At the r2SCAN on HSE06 geometries level, Ni_Ti in anatase titanium dioxide (space group I41/amd) (charge -1, spin 1/2, about D2d symmetry) shows a sum of Ni atomic spin populations of 0.88 electrons, a sum of O atomic spin populations of 0.04 electrons and a sum of Ti atomic spin populations of 0.08 electrons.
At the LDA level, rock-salt MgO with 2 Nb in place of Mg and 6 Li in place of Mg in a 16 f.u. cell (lowest arrangement found, stress-free, space group Fmmm, pseudocubic axes a ≤ b ≤ c) (remark: the same calculation in r2SCAN+rVV10 missed its lab check) shows a soft-mode frequency (E ∥ a) of 178 cm^-1, a soft-mode frequency along the b axis of 203 cm^-1, an ω_soft (E ∥ c) of 203 cm^-1, a fractional soft-mode contribution to ε_ion along a of 0.19, a relative contribution of the soft mode to the lattice dielectric constant along b of 0.13 and a soft-mode fraction of the ionic dielectric constant along c of 0.13.
According to r2SCAN ΔSCF on r2SCAN+rVV10 geometries, a C atom (in C2H7O3Sn; bonded to 3 H and O; one of 2 alike) of the adsorbed product of the step O-Sn(OMe)3* + H2O → O-Sn(OH)(OMe)2* + MeOH (earlier: Sn(OMe)4 monomer binds at O-H and loses OMe as MeOH) on a-InGaZnO4 with OH coverage of 6.9 nm⁻² (coverage 0.86 per nm²) (remark: not checked against measurements; one small patch, and a learned potential made the glass; the surface is metastable, as it has a lower form; the product may have lower forms) has a core-level C 1s binding-energy shift (relative to C bonded to 3 H and O in gaseous Sn(OMe)4) of -1.11 eV, an initial-state part of the C 1s shift (relative to C bonded to 3 H and O in gaseous Sn(OMe)4) of 0.11 eV and a final-state (screening) part of the C 1s shift (relative to C bonded to 3 H and O in gaseous Sn(OMe)4) of -1.22 eV.
According to DD-PBE0 on HSE06 geometries, Ta_Hf-Sr_Hf in ferroelectric orthorhombic hafnium oxide (charge -2, spin 1/2, about C1 symmetry, nucleus: Sr with 8 O at 2.27 to 3.05 Å, part of the defect, 3.7 Å from the atom with the most spin) (remark: the electron may be partly the host's own; the sign means little, as η is near 1) has an electric quadrupole coupling constant of strontium-87 of -45.8 MHz.